Simulation summary

zinc(II) oxide, substitutional F on the O site complexed with interstitial H (F$_{O}$–H$_{i}$), μ$_{tot}$(q = +1) = 1 μB, μ$_{tot}$(q = 0) = 0 μB by DFT-HSE06 (remark: one charge is never the lowest (negative U); the pair isn't bound at some charges) -> transition level above valence band (+1/0) 1.18 eV, transition level below conduction band (+1/0) 1.36 eV
α-aluminium oxide, substitutional In on the Al site (In$_{Al}$), μ$_{tot}$(q = -1) = 1 μB, μ$_{tot}$(q = -2) = 0 μB by HISS (remark: one charge is never the lowest (negative U); such values missed their lab check) -> emission width at 0 K (hole capture at charge -2) 0.70 eV
amorphous GaF$_{3}$ (a-GaF$_{3}$), reaction Ga(HCOO)3* → Ga vacancy + Ga(HCOO)3(g) at a top Ga atom (originally bonded to 5 F), simulation cell with a 1.39 nm² cross-section parallel to the surface by RPBE//r²SCAN+rVV10 (remark: not checked against measurements; one site of one small amorphous model) -> desorption energy of the etch product 0.82 eV
boundary diffusion of N along the Σ13 (431)[$\bar{1}$11] symmetric tilt GB in body-centered cubic Mo by DFT-r2SCAN (remark: this method missed its lab check) -> segregation energy from its most stable site in bulk Mo (negative if bound) -1.66 eV
reactant-side complex in the gas-phase protolytic ligand exchange GaF$_{3}$ + (CH$_{3}$)$_{3}$CNH$_{2}$ → Ga((CH$_{3}$)$_{3}$CNH)F$_{2}$ + HF, calculated as a singlet by PBE0-D3(BJ)//ωB97X-D3(BJ) (remark: not checked against measurements) -> enthalpy at 298 K relative to the separated reactants -180.4 kJ/mol
amorphous oxide of In and Zn in the atomic ratio 1:2, In atom (bonded to 6 O; 3.36 Å from the defect) at an O vacancy holding one H (charge +1; as H on metal; the missing O was bonded to 2 In and 2 Zn; nearest metals Zn at 1.9 Å, In at 2.3 Å, Zn at 2.6 Å, In at 2.7 Å and Zn at 3.1 Å) by DFT-r2SCAN (remark: not checked against measurements; a learned potential made the glass; without the cell's charged background, about 0.2 eV higher per unit of positive charge; with the core hole its sign may differ) -> initial-state In 1s binding-energy shift (relative to its element's mean in the defect-free film) -0.20 eV, initial-state In 1s binding-energy shift (relative to the same atom without the defect) 0.06 eV
O vacancy near the interface of SiO$_{2}$ on polar GaN surfaces, 1.1 Å into the amorphous SiO2 from interface 2, the N face, (000-1), of GaN against SiO2, total charge 0, reaction: Si-Si + HF → Si-F + H-Si by RPBE (remark: one path at one site in one model; not checked against measurements) -> reaction energy (final less initial state) 0.51 eV
Si vacancy near the interface of HfO$_{2}$/SiO$_{2}$ on (110)-oriented Si, at a depth of 6.5 Å in the Si from interface 1, between its upper (110) surface and SiO$_{2}$, site bound to 4 Si by HISS (remark: one site in one model; a nearby site is lower; a lower state of another sort isn't counted; a broken-symmetry spin state; the same calculation in HSE06 missed its lab check) -> transition level above valence band of Si (+1/0) 0.26 eV, transition level above valence band of Si (0/-1) 1.08 eV
amorphous oxide of Ga and Zn in the atomic ratio 1:1, Ga atom (neighbours O at 1.81, 1.86, 1.87 and 1.92 Å; nearest metal Ga at 3.04 Å; 4.73 Å from the defect) at an O vacancy holding one H (charge 0; as H on metal; the missing O was bonded to 1 Ga and 3 Zn; nearest metals Zn at 1.8 Å, Zn at 1.9 Å, Ga at 1.9 Å, Ga at 2.9 Å and Zn at 3.0 Å) by HSE06 on r²SCAN geometries (remark: a learned potential made the glass; it may ionize in a larger cell; this form is never the stable one in HSE06) -> net s spin on the atom (in its PAW sphere) 0.006 electrons, net p spin on the atom (in its PAW sphere) 0.002 electrons, net d spin on the atom (in its PAW sphere) 0.001 electrons
amorphous In-Ga-Zn oxide (In:Ga:Zn = 2:1:2), Ga atom (bonded to 5 O; 3.85 Å from the defect) at an O vacancy (charge +2; the missing O was bonded to 2 In and 1 Zn; nearest metals In at 2.3 Å, Zn at 2.6 Å, Zn at 2.8 Å, In at 2.9 Å and Zn at 3.2 Å) by DFT-r2SCAN (remark: not checked against measurements; a learned potential made the glass; without the cell's charged background, about 0.2 eV higher per unit of positive charge; with the core hole its sign may differ) -> initial-state Ga 1s binding-energy shift (relative to its element's mean in the defect-free film) -0.34 eV, initial-state Ga 1s binding-energy shift (relative to the same atom without the defect) -0.19 eV
Cl–Si(100)(2×1) with one Si–Cl bond per dimer atom, C atom (in CH3; bonded to 3 H, and to Si of the surface) of reacted AlMeCl2 (split into AlCl3 (with Cl from the slab, with no bond to the surface) and CH3 (on Si)), adsorbed at an areal density of 0.85/nm² by r²SCAN+rVV10 (remark: other products may be lower) -> bond length C-H 1.09 Å, bond length C-Si (to the surface) 1.90 Å, height above the adsorbate-free surface's top heavy atom -0.1 Å
hydroxylated ($\bar{1}$11) surface of monoclinic HfO$_{2}$ with 2.3 terminal and 2.3 bridging OH groups per nm², C atom (in C8H19N2OW; bonded to 3 H and C; one of 6 alike) of the adsorbed product of the step O-W(NtBu)2(NMe2)* + H2O → O-W(NtBu)2(OH)* + HNMe2 (earlier: W(NtBu)2(NMe2)2 binds at O-H and loses NMe2 as HNMe2), adsorbed at an areal density of 0.76/nm² by r²SCAN ΔSCF on r²SCAN+rVV10 geometries (remark: not checked against measurements; the product may have lower forms) -> core-level C 1s binding-energy shift (relative to C bonded to 3 H and C in gaseous W(NtBu)2(NMe2)2) -0.06 eV, initial-state part of the C 1s shift (relative to C bonded to 3 H and C in gaseous W(NtBu)2(NMe2)2) 0.75 eV, final-state (screening) part of the C 1s shift (relative to C bonded to 3 H and C in gaseous W(NtBu)2(NMe2)2) -0.81 eV
CHC(O)O_ads on rhodium (100) by r²SCAN+rVV10//rev-vdW-DF2 (remark: the same calculation in rev-vdW-DF2 missed its lab check) -> formation energy (against CH4(g), H2O(g) and H2(g)) 2.71 eV
TiN (space group Fm-3m), cleavage through a sheet of F on N sites in the (100) plane, 2.79 F per nm² or 1 per 4 primitive cells of the plane, neutral cell, cut between atomic planes 2.12 Å apart, with Ti and N outermost on both sides by RPBE on rescaled r²SCAN geometries (remark: not checked against measurements) -> change in the relaxed work of separation per F atom (its segregation energy from the crystal to the new surface, negative if it embrittles) -0.93 eV, relative change in the relaxed work of separation (from the pure crystal's) -19.9 %, relaxed work of separation (both faces together) 1.637 J/m²
an antiparallel bilayer of GeI2 sliding from AbC AcB to AbC BaC stacking, sites lettered from the bottom, anions in capitals by r²SCAN+rVV10 (remark: not checked against measurements) -> change in the electrostatic potential step (vacuum above minus below) -9.6 mV, switchable 2D polarization (half the magnitude of the change in the vertical dipole per area) 0.043 pC/m, interlayer binding energy 12.47 meV/Å², sliding barrier 15.42 meV per unit cell, sliding barrier per area 0.999 meV/Å², peak interlayer shear stress 207 MPa
clean Cu(100), N atom (bonded to 2 H, and to 2 Cu of the surface) of intact adsorbed NH2, adsorbed at an areal density of 0.99/nm² by PBEsol ΔSCF on r²SCAN+rVV10 geometries -> core-level N 1s binding energy (from the Fermi level, calibrated to one measured line) 397.67 eV